Computed values

## rhombohedral Rh3Te8 (R-3, no. 148)
r²SCAN+rVV10 results
electron occupation of the 4d subshell per rhodium atom: 8.3
Rh 4d-band center vs. E_F (occupied states): -3.20 eV
electron occupation of the 5s subshell per tellurium atom: 1.9
Te 5s-band center vs. E_F (occupied states): -12.02 eV
electron occupation of the 5p subshell per tellurium atom: 4.0
Te 5p-band center vs. E_F (occupied states): -3.86 eV

## Sc11Mg9Rh4 (Cmmm)
r2SCAN results
atomic volume: 21.1 A^3/atom

## cubic ScHfCuGa (F-43m, no. 216)
r2SCAN results
remark: metallic, and in good metals electrons carry most of the heat
B/G ratio: 2.54
longitudinal elastic wave velocity (v_l): 4.51 km/s
shear sound velocity: 2.29 km/s
mean acoustic wave velocity: 2.57 km/s
Debye temperature: 294 K
minimum lattice thermal conductivity: 0.75 W m-1 K-1

## Tl2CuCl3F (Cmmm)
r2SCAN results
total magnetic moment per atom: 0.00 Bohr magnetons per atom